## Au1 Cs3 (space group No. 63)
optB86b-vdW results
crystallographic density D_x: 4.10 g cm⁻³
energy above the lowest-energy combination of other phases: 15 meV atom⁻¹
total density of states (TDOS) at E_F: 0.77 per eV per atom